Simulation summary

C7H7FN2S [P21/c, monoclinic]
functional: r²SCAN+SOC
VB spin splitting: 0.00 meV
k-linear spin-splitting coefficient of the valence band: 0.00 eV Å
magnitude of the conduction-band spin splitting: 0.00 meV
linear spin-splitting coefficient of the conduction band: 0.00 eV Å

BSF [P21/m, monoclinic]
functional: r²SCAN+SOC
VB spin splitting: 0.00 meV
k-linear spin-splitting coefficient of the valence band: 0.00 eV Å
magnitude of the conduction-band spin splitting: 0.00 meV
linear spin-splitting coefficient of the conduction band: 0.00 eV Å

cesium barium aluminum fluoride (CsBa2Al2F11) [I4/mmm, tetragonal]
functional: r²SCAN+SOC
VB spin splitting: 0.00 meV
k-linear spin-splitting coefficient of the valence band: 0.00 eV Å
magnitude of the conduction-band spin splitting: 0.00 meV
linear spin-splitting coefficient of the conduction band: 0.00 eV Å

lisiguangite (BiCuPtS3)
functional: r²SCAN+SOC
VB spin splitting: 0.00 meV
k-linear spin-splitting coefficient of the valence band: 0.13 eV Å
magnitude of the conduction-band spin splitting: 280 meV
linear spin-splitting coefficient of the conduction band: 1.7 eV Å

Ga2SeS2 [Cc, monoclinic]
functional: r²SCAN+SOC
VB spin splitting: 6 meV
k-linear spin-splitting coefficient of the valence band: 0.15 eV Å
magnitude of the conduction-band spin splitting: 0.00 meV
linear spin-splitting coefficient of the conduction band: 0.13 eV Å

CdZnTeSe [R3m, rhombohedral]
functional: r²SCAN+SOC
VB spin splitting: 0.00 meV
magnitude of the conduction-band spin splitting: 6 meV
linear spin-splitting coefficient of the conduction band: 0.65 eV Å

SiH [P-3m1, trigonal]
functional: r²SCAN+SOC
VB spin splitting: 0.00 meV
k-linear spin-splitting coefficient of the valence band: 0.00 eV Å
magnitude of the conduction-band spin splitting: 0.00 meV
linear spin-splitting coefficient of the conduction band: 0.00 eV Å

strontium copper tantalum oxide (Sr2CuTaO6) [C2/m, monoclinic]
functional: r²SCAN+SOC
VB spin splitting: 0.00 meV
k-linear spin-splitting coefficient of the valence band: 0.00 eV Å
magnitude of the conduction-band spin splitting: 0.00 meV
linear spin-splitting coefficient of the conduction band: 0.00 eV Å

C14H14Cl2N4O4 [P21/c, monoclinic]
functional: r²SCAN+SOC
VB spin splitting: 0.00 meV
k-linear spin-splitting coefficient of the valence band: 0.00 eV Å
magnitude of the conduction-band spin splitting: 0.00 meV
linear spin-splitting coefficient of the conduction band: 0.00 eV Å

ZnGe2Cl6 [C2/c, monoclinic]
functional: r²SCAN+SOC
VB spin splitting: 0.00 meV
k-linear spin-splitting coefficient of the valence band: 0.00 eV Å
magnitude of the conduction-band spin splitting: 0.00 meV
linear spin-splitting coefficient of the conduction band: 0.00 eV Å

Pb3(B3O7)(NO3) [Pnma]
functional: r²SCAN+SOC
VB spin splitting: 0.00 meV
k-linear spin-splitting coefficient of the valence band: 0.00 eV Å
magnitude of the conduction-band spin splitting: 0.00 meV
linear spin-splitting coefficient of the conduction band: 0.00 eV Å

Tl2POF5 [I4mm, tetragonal]
functional: r²SCAN+SOC
VB spin splitting: 0.00 meV
magnitude of the conduction-band spin splitting: 6 meV
linear spin-splitting coefficient of the conduction band: 0.17 eV Å

bismuth fluoride (Bi2F7) [P21/m, monoclinic]
functional: r²SCAN+SOC
VB spin splitting: 0.00 meV
k-linear spin-splitting coefficient of the valence band: 0.00 eV Å
magnitude of the conduction-band spin splitting: 0.00 meV
linear spin-splitting coefficient of the conduction band: 0.00 eV Å

TlSrRhF6 [Imma]
functional: r²SCAN+SOC
VB spin splitting: 0.00 meV
k-linear spin-splitting coefficient of the valence band: 0.00 eV Å
magnitude of the conduction-band spin splitting: 0.00 meV
linear spin-splitting coefficient of the conduction band: 0.00 eV Å

potassium copper arsenide (K3Cu3As2) [R-3m, rhombohedral]
functional: r²SCAN+SOC
VB spin splitting: 0.00 meV
k-linear spin-splitting coefficient of the valence band: 0.00 eV Å
magnitude of the conduction-band spin splitting: 0.00 meV
linear spin-splitting coefficient of the conduction band: 0.00 eV Å

Bi2InS4F [C2/m, monoclinic]
functional: r²SCAN+SOC
VB spin splitting: 0.00 meV
k-linear spin-splitting coefficient of the valence band: 0.00 eV Å
magnitude of the conduction-band spin splitting: 0.00 meV
linear spin-splitting coefficient of the conduction band: 0.00 eV Å

thallium strontium calcium chloride (Tl2SrCaCl6) [R3, rhombohedral]
functional: r²SCAN+SOC
VB spin splitting: 0.00 meV
magnitude of the conduction-band spin splitting: 69 meV
linear spin-splitting coefficient of the conduction band: 0.40 eV Å

potassium sodium rhodium chloride (K2NaRhCl6) [P-3m1, trigonal]
functional: r²SCAN+SOC
VB spin splitting: 0.00 meV
k-linear spin-splitting coefficient of the valence band: 0.00 eV Å
magnitude of the conduction-band spin splitting: 0.00 meV
linear spin-splitting coefficient of the conduction band: 0.00 eV Å

CaB2O4 [Cc, monoclinic]
functional: r²SCAN+SOC
VB spin splitting: 0.00 meV
magnitude of the conduction-band spin splitting: 0.00 meV

C14H20O3S [C2]
functional: r²SCAN+SOC
VB spin splitting: 0.00 meV
magnitude of the conduction-band spin splitting: 0.00 meV

Fr3IBr2 [P-3m1, trigonal]
functional: r²SCAN+SOC
VB spin splitting: 0.00 meV
k-linear spin-splitting coefficient of the valence band: 0.00 eV Å
magnitude of the conduction-band spin splitting: 0.00 meV
linear spin-splitting coefficient of the conduction band: 0.00 eV Å

MgHgCd2S4 [I-42m]
functional: r²SCAN+SOC
VB spin splitting: 0.00 meV
magnitude of the conduction-band spin splitting: 0.00 meV

thallium fluoride (TlF4) [C2/m, monoclinic]
functional: r²SCAN+SOC
VB spin splitting: 0.00 meV
k-linear spin-splitting coefficient of the valence band: 0.00 eV Å
magnitude of the conduction-band spin splitting: 0.00 meV
linear spin-splitting coefficient of the conduction band: 0.00 eV Å

Na6Ge2Se7 [C2/c, monoclinic]
functional: r²SCAN+SOC
VB spin splitting: 0.00 meV
k-linear spin-splitting coefficient of the valence band: 0.00 eV Å
magnitude of the conduction-band spin splitting: 0.00 meV
linear spin-splitting coefficient of the conduction band: 0.00 eV Å

C4H12BN [P-1, triclinic]
functional: r²SCAN+SOC
VB spin splitting: 0.00 meV
k-linear spin-splitting coefficient of the valence band: 0.00 eV Å
magnitude of the conduction-band spin splitting: 0.00 meV
linear spin-splitting coefficient of the conduction band: 0.00 eV Å

rubidium lithium phosphide (RbLi2P) [Pmmn, orthorhombic]
functional: r²SCAN+SOC
VB spin splitting: 0.00 meV
k-linear spin-splitting coefficient of the valence band: 0.00 eV Å
magnitude of the conduction-band spin splitting: 0.00 meV
linear spin-splitting coefficient of the conduction band: 0.00 eV Å

KNbMoO6 [P3]
functional: r²SCAN+SOC
VB spin splitting: 8 meV
magnitude of the conduction-band spin splitting: 13 meV
linear spin-splitting coefficient of the conduction band: 0.12 eV Å

Cs2YP2S7 [C2, monoclinic]
functional: r²SCAN+SOC
VB spin splitting: 6 meV
magnitude of the conduction-band spin splitting: 3 meV

lithium zinc tin fluoride (Li2ZnSnF6) [R3, rhombohedral]
functional: r²SCAN+SOC
VB spin splitting: 3 meV
magnitude of the conduction-band spin splitting: 0.00 meV
linear spin-splitting coefficient of the conduction band: 0.05 eV Å

Y2SiCl2 [R-3m]
functional: r²SCAN+SOC
VB spin splitting: 0.00 meV
k-linear spin-splitting coefficient of the valence band: 0.00 eV Å
magnitude of the conduction-band spin splitting: 0.00 meV
linear spin-splitting coefficient of the conduction band: 0.00 eV Å

TlSbB2O6 [Cc, monoclinic]
functional: r²SCAN+SOC
VB spin splitting: 0.00 meV
magnitude of the conduction-band spin splitting: 15 meV

silver magnesium scandium fluoride (AgMgScF6) [P-31c, trigonal]
functional: r²SCAN+SOC
VB spin splitting: 0.00 meV
k-linear spin-splitting coefficient of the valence band: 0.00 eV Å
magnitude of the conduction-band spin splitting: 0.00 meV
linear spin-splitting coefficient of the conduction band: 0.00 eV Å